Ir3NiSc4 (114) surface (I4/mmm) / r2SCAN / r2SCAN energy change on adsorption of H2O without dissociation -0.92 eV
Ta2ScC3 (010) surface (Immm) / r2SCAN / r2SCAN energy change on adsorption of H2O without dissociation -0.68 eV
Ti5ZrC6 (131) surface (C2/m) / r2SCAN / r2SCAN energy change on adsorption of H2O without dissociation -0.74 eV
Ti3MoRh (Cmcm), (010) surface / r2SCAN / r2SCAN energy change on adsorption of H2O without dissociation -0.83 eV
In3Mg (111) surface (Pm-3m) / r2SCAN / r2SCAN energy change on adsorption of H2O without dissociation -0.62 eV
GeTa3Te6 (Pnma), (010) surface / r2SCAN / r2SCAN energy change on adsorption of H2O without dissociation -0.10 eV
InBi4S7 (001) surface (Cm) / r2SCAN / r2SCAN energy change on adsorption of H2O without dissociation -0.42 eV
Nb3Ta2C4 (31-2) surface (C2/m) / r2SCAN / r2SCAN energy change on adsorption of H2O without dissociation -0.71 eV
SnInTe2 (10-14) surface (R-3m) / r2SCAN / r2SCAN energy change on adsorption of H2O without dissociation -0.39 eV
WMgSr2O6 (110) surface (I4/m) / r2SCAN / r2SCAN energy change on adsorption of H2O without dissociation -1.14 eV
BaInBi (P3m1), (11-20) surface / r2SCAN / r2SCAN energy change on adsorption of H2O without dissociation -0.67 eV
Sn3CdBa (112) surface (I4mm) / r2SCAN / r2SCAN energy change on adsorption of H2O without dissociation -0.65 eV